Compound; Symmetry; Case; Theory; Remark; Result
WFePt2; P4/mmm; (110) surface, 5.8 Å film; HSEsol; -; theoretical energy band gap 0.00 eV
CoRhSrO₆; P312; neutral interstitial cobalt, 27 atoms per supercell; TM; doubtful: the average over energy may be far from the value at the Fermi level itself, and can even change the other way; "average DOS within approximately ±0.4 eV of the Fermi level 0.590 states/eV per atom; spin polarization P close to the Fermi level -16.95 %"
InTiHf₃ (010); Cmcm; thickness t = 11.3 Å; HSE06; -; theoretical energy band gap 0.00 eV
Al₂C; P6₃/mmc; substitutional mercury impurity at the aluminum site, 1 of 36 replaced; r2SCAN; -; average DOS within approximately ±0.4 eV of the Fermi level 0.083 states/eV per atom
H₄MnAs₃NS₆; R3; -; PBEsol+DMFT; -; "highest long-lived on-site d-electron moment in the paramagnetic (PM) phase 4.793 μB; largest instantaneous d-electron local moment 4.816 μB"
Sc₃As₂Te; I4/mmm; neutral arsenic vacancy, 30 atoms per supercell, pure elements as reference; PET-OMat-S (machine-learned potential); -; E_form 3.28 eV
Ta2Si; I4/mcm; (100) surface, 12.3 Å film; PBEsol; -; workfunction 3.96 eV
In₂ScY₂ (100); P4/mbm; thickness t = 3.9 Å; PET-MAD-S 1.6 (machine-learned potential); -; surface formation energy 1.41 J/m²